r2SCAN+rVV10 gives a shorted PbZr0.5Ti0.5O3-based FeCAP (P4mm phase, (001) orientation) with Cr(001) electrodes (16 cation planes thick, ending in (Zr,Ti)O2 below and PbO above, ordered alloy, bcc Cr strained to fit the film, abrupt single-domain model, polarized toward the top interface, planes counted from the interface that the polarization points away from) (remark: not checked against measurements) a layer-resolved density of states at EF for cation layer 13 of 0.0015 per eV per cation, a layer-resolved density of states at EF for cation layer 14 of 0.014 per eV per cation, a layer-resolved density of states at EF for cation layer 15 of 0.076 per eV per cation and a layer-resolved density of states at EF for cation layer 16 of 0.18 per eV per cation.

r2SCAN+rVV10 predicts that a metal–ferroelectric–metal stack (P4mm KNbO3 (001) film, TiN (001) electrodes, short-circuited) (16 cation planes thick, ending in NbO2 below and KO above, rock-salt TiN strained to fit the film, started as one domain, polarized toward the top interface, polarity named as it started, planes counted from the interface that the polarization points away from) (remark: not checked against measurements; the electrode is strained by up to 6.0%; the film split into two opposed domains, so its polarization and field are only means) has a layer-resolved density of states at EF for cation layer 13 of 0.55 per eV per cation, a layer-resolved density of states at EF for cation layer 14 of 0.0063 per eV per cation, a layer-resolved density of states at EF for cation layer 15 of 0.54 per eV per cation and a layer-resolved density of states at EF for cation layer 16 of 0.033 per eV per cation.